First-principles data

Crystal, Symmetry, System, Functional, Result
PmCmV2O8, I-4m2, -, r2SCAN shifted to the HSE06 gap, refractive index at long wavelengths 2.02; electronic permittivity 4.10; refractive index at 589 nm 2.07; birefringence at long wavelengths 0.150; birefringence at 589 nm 0.161; Abbe number 30
Bi2 Pt3 Se2, I2_13, -, r²SCAN, interband ε2 (0.5 eV) 48; interband ε2 (0.75 eV) 36; interband ε2 (1 eV) 38; interband ε2 (1.25 eV) 25; interband ε2 (1.5 eV) 23; interband ε2 (2 eV) 18
C10H10BrO5P, P-1, -, r2SCAN+rVV10, bulk over shear modulus 2.29; longitudinal sound speed 3.76 km/s; transverse sound speed 1.98 km/s; mean sound speed 2.21 km/s; Debye temperature 306 K; minimum lattice thermal conductivity 0.93 W/(m K)
Sc4CS, Imma, -, r²SCAN, states at the Fermi level 0.63 per eV per atom
Cu2 Sm1 Sn2, P4/nmm, -, r²SCAN, mean Bader charge (Sm) 1.55 e; mean Bader charge (Cu) -0.45 e; mean Bader charge (Sn) -0.33 e
Au1 Pd9 Te2, P4/mmm, -, r²SCAN, states at Fermi level with spin-orbit coupling 0.59 per eV per atom
C1 Ga1 Sc1 Ti2, P4/mmm, -, r²SCAN, plasma frequency 3.40 eV; rms Fermi velocity 3.47 ×10⁵ m/s; resistivity times mean free path 14.9 ×10⁻¹⁶ Ω m²; lowest plasma frequency 3.31 eV; highest plasma frequency 3.57 eV; resistivity times mean free path along best axis 14.1 ×10⁻¹⁶ Ω m²
C18H24CuN6O6, P-1, -, r2SCAN+rVV10, mean Bader basin volume (N) 14.4 Å³; mean Bader basin volume (H) 4.8 Å³; mean Bader basin volume (Cu) 12.2 Å³; mean Bader basin volume (C) 8.8 Å³; mean Bader basin volume (O) 17.8 Å³
Co2FeV3(PO4)6, P1, -, r2SCAN+U, volume 12 Å³/atom
Be1 C1 Ce2 Si1, P2_1/m, -, r²SCAN, states at the Fermi level per eV per atom of its element (Ce 5d) 0.47; states at the Fermi level per eV per atom of its element (Ce 4f) 2.01; states at the Fermi level per eV per atom of its element (Si 3p) 0.11; states at the Fermi level per eV per atom of its element (C 2p) 0.084
LaPt2Sb2, P21/m, -, r²SCAN, interband ε2 (3 eV) 13; interband ε2 (5 eV) 8.3
F2 Np1 O6 P2, C2/m, -, r2SCAN+rVV10, mean Bader charge (Np) 2.78 e; mean Bader charge (P) 3.92 e; mean Bader charge (O) -1.49 e; mean Bader charge (F) -0.84 e
Mg30CoSnO32, P4/mmm, -, r2SCAN+U shifted to the HSE06 gap, refractive index at 589 nm (across c) 1.80; refractive index at 589 nm (along c) 1.88
MnCr2TiSe6, R3, -, r²SCAN, gap slope with pressure -6.2 meV/GPa; theoretical gap slope with log volume 0.47 eV; theoretical least direct gap slope with log volume 0.86 eV; log moment slope with log volume 0.40; hydrostatic bulk modulus 76.0 GPa
C22H10Cl4N2, P-1, -, r2SCAN+rVV10, "electrons per atom (filled shells, C 2p) 2.7; band centre from the valence band top (filled shells, C 2p) -5.49 eV; electrons per atom (filled shells, H 1s) 0.7; band centre from the valence band top (filled shells, H 1s) -6.17 eV; electrons per atom (filled shells, N 2p) 3.4; band centre from the valence band top (filled shells, N 2p) -4.24 eV"
Dy1 Ho1 O2 Te1, P2_1/m, -, r²SCAN, nearest neighbours (Ho–O) 2.20 Å; nearest neighbours (Dy–O) 2.24 Å; nearest neighbours (Dy–Te) 3.15 Å
ordered RbSnSb0.5As0.5, P3m1, 119Sn Mössbauer spectrum, r2SCAN+rVV10, mean isomer shift against CaSnO3 or SnO2 2.42 mm/s
Al1 Hf4 Ni15, P4/mmm, -, r²SCAN, states at the Fermi level per eV per atom of its element (Hf 5d) 0.057; states at the Fermi level per eV per atom of its element (Ni 3d) 0.26; states at the Fermi level per eV per atom of its element (Al 3p) 0.060
Al4 Nb1 Ni15, P4/mmm, -, r²SCAN, plasma frequency 2.56 eV; rms Fermi velocity 2.52 ×10⁵ m/s; resistivity times mean free path 23.5 ×10⁻¹⁶ Ω m²; lowest plasma frequency 1.75 eV; highest plasma frequency 2.88 eV; resistivity times mean free path along best axis 18.2 ×10⁻¹⁶ Ω m²
O6 Pt1 Sr3 Zn1, R-3c, -, r²SCAN, mean Bader charge (Sr) 1.60 e; mean Bader charge (Zn) 1.26 e; mean Bader charge (Pt) 1.45 e; mean Bader charge (O) -1.25 e
Al1 Si1 Y1, I4_1md, -, r²SCAN, wavelength (dip in reflectance) 430 nm; reflectance (dip in reflectance) 41 %
Sr2IrGe, Amm2, -, r²SCAN, mean Bader charge (Sr) 1.32 e; mean Bader charge (Ir) -1.78 e; mean Bader charge (Ge) -0.85 e
Cu1 Li1 O2, C2/m, -, r²SCAN, bulk modulus 92 GPa
Mg1 N4 Nb2 Sc1, P2/m, -, r²SCAN, elastic constant (C11) 461 GPa; elastic constant (C12) 136 GPa; elastic constant (C13) 154 GPa; elastic constant (C22) 463 GPa; elastic constant (C23) 150 GPa; elastic constant (C33) 449 GPa